First-principles data

LaIrSiP [#129] by r2SCAN => volume 20.0 Å³/atom